We ran DFT-HSE06 on Hg$_3$Se$_2$Br$_2$ (C2/m, #12) and found that its calculated bandgap is 2.32 eV. In the lab, it shows a band gap of 2.22 eV (direct).
We ran r2SCAN with spin–orbit coupling on C$_{19}$H$_{17}$NO$_3$ (P-1, #2) and found that its SOC-corrected r2SCAN band gap is 2.20 eV.
We ran r2SCAN+rVV10 on BiAs3 (Pmm2) and found that its plasma frequency ω$_p$ is 1.84 eV, its v$_F$,rms is 5.95 ×10⁵ m/s, its interconnect figure of merit ρλ is 95.0 ×10⁻¹⁶ Ω m², its ω$_p$,min is 1.27 eV, its plasma frequency along the direction where it is highest is 2.47 eV and its ρ$_{0λ}$ along the best axis is 58.4 ×10⁻¹⁶ Ω m².
We ran DFT-r2SCAN on Nb$_5$C$_2$ (C2/c, #15) and found that its average Bader charge of Nb is 0.79 e and its average Bader charge of C is -1.96 e.
We ran r2SCAN+rVV10 on the 99Ru Mössbauer spectrum of RuAgTl$_2$Cl$_6$ (C2/m, #12) and found that its average isomer shift relative to Ru metal is -0.66 mm/s.
We ran DFT-r2SCAN on ReSr$_2$NaN$_4$ (P2$_1$/m, #11) and found that its shortest Re–N bond length is 1.80 Å, its shortest Na–N bond length is 2.32 Å and its shortest Sr–N bond length is 2.59 Å.
We ran DFT-r2SCAN on CuCo$_2$Nb (P4/mmm, #123) and found that its n(Nb 4d) per atom summed over filled states is 4.4, its centroid of the occupied Nb 4d PDOS (E$_F$ = 0) is -3.44 eV, its n(Co 3d) per atom summed over filled states is 7.9, its centroid of the occupied Co 3d PDOS (E$_F$ = 0) is -2.20 eV, its n(Cu 3d) per atom summed over filled states is 9.6 and its centroid of the occupied Cu 3d PDOS (E$_F$ = 0) is -3.65 eV.
When Ru$_5$VTa$_2$ (Pbam, #55) is calculated with DFT-r2SCAN, the average Bader volume per Ta atom is 12.4 Å^3, the average Bader volume per V atom is 9.1 Å^3 and the average Bader volume per Ru atom is 16.6 Å^3.
When Pd$_6$ScGe (Amm2, #38) is calculated with DFT-r2SCAN, the L* is 80, the colour parameter a* is -1, the colour coordinate b* is 4 and the CIELAB chroma is 4.
When SrNdCuSe2S (Cmcm) is calculated with DFT-HSE06 (remark: 4f levels left out), the calculated bandgap is 1.79 eV.
We ran DFT-r2SCAN on Sc4SbP2 (Cmcm) and found that its n(P 3p) per atom summed over filled states is 4.1 and its centroid of the occupied P 3p PDOS (E$_F$ = 0) is -3.38 eV.
When Li$_4$Mn$_3$CrP$_4$O$_{16}$ (Pm, #6) is calculated with r2SCAN+U, the n(Mn 3d) per atom summed over filled states is 5.2, the occupied Mn 3d band centre relative to the VBM is -3.83 eV, the n(Cr 3d) per atom summed over filled states is 4.4, the occupied Cr 3d band centre relative to the VBM is -1.84 eV, the n(P 3p) per atom summed over filled states is 1.1 and the occupied P 3p band centre relative to the VBM is -8.12 eV.
When AgZnF3 (Pm-3m) is calculated with DFT-r2SCAN, the average Bader charge of Ag is 0.82 e, the average Bader charge of Zn is 1.52 e and the average Bader charge of F is -0.78 e.
When BaSrAg10 (Pmmm) is calculated with DFT-r2SCAN, the V$_{zz}$(Ba) is 8.37 ×10²¹ V/m², the asymmetry parameter η of the Ba EFG tensor is 0.05, the Ba quadrupolar coupling magnitude is 47.8 MHz, the highest-frequency Ba NQR line is 23.9 MHz, the V$_{zz}$(Sr) is 4.80 ×10²¹ V/m² and the asymmetry parameter η of the Sr EFG tensor is 0.00.
We ran DFT-r2SCAN on In$_2$La$_5$Sb (I4/mcm, #140) and found that its formation energy from the elements is -0.74 eV/atom.
We ran DFT-r2SCAN on Sn$_6$Co$_4$La (I-42m, #121) and found that its V$_{zz}$(La) is 12.9 ×10²¹ V/m², its asymmetry parameter η of the La EFG tensor is 0.00, its La quadrupolar coupling magnitude is 64.5 MHz, its highest-frequency La NQR line is 13.8 MHz, its V$_{zz}$(Co) is -1.31 ×10²¹ V/m² and its asymmetry parameter η of the Co EFG tensor is 0.71.
We ran DFT-HSE06 on RuEuGeSi (P2$_1$/m, #11) and found that its calculated bandgap is 0.00 eV.
When Na3Ba2SrBiSb2 (Amm2) is calculated with r2SCAN+rVV10, the calculated smallest direct gap is 1.21 eV and the calculated band gap in the presence of spin-orbit coupling is 0.93 eV.
When barium gallate (BaGa$_2$O$_4$) (C2, #5) is calculated with DFT-r2SCAN, the n(Ba 5p) per atom summed over filled states is 5.9, the occupied Ba 5p band centre relative to the VBM is -10.18 eV, the n(Ga 4s) per atom summed over filled states is 0.5, the occupied Ga 4s band centre relative to the VBM is -4.78 eV, the n(Ga 4p) per atom summed over filled states is 0.8 and the occupied Ga 4p band centre relative to the VBM is -2.61 eV.
When CoCrTaTi (F-43m, #216) is calculated with DFT-r2SCAN, the magnitude of the spin contribution to the chromium magnetic moment in the presence of SOC is 0.39 Bohr magnetons and the magnitude of the spin contribution to the cobalt magnetic moment in the presence of SOC is 1.07 Bohr magnetons.
We ran r2SCAN+rVV10 on SnCa$_2$SrSe$_4$ (P2/m, #10) and found that its energy separation between the two highest valence bands is 1.04 eV.
When Sn$_4$SrSe$_8$ (R-3m, #166) is calculated with DFT-HSE06, the calculated band gap in the presence of spin-orbit coupling is 0.00 eV.
We ran DFT-r2SCAN on HoDy$_2$Na$_3$S$_6$ (C2/m, #12) and found that its average Bader charge of Na is 0.87 e, its average Bader charge of Dy is 1.96 e, its average Bader charge of Ho is 1.97 e and its average Bader charge of S is -1.42 e.
When MnZnCa$_2$O$_5$ (Cmc2$_1$, #36) is calculated with r2SCAN+U, the Mn quadrupolar coupling magnitude is 46.3 MHz and the highest-frequency Mn NQR line is 13.1 MHz.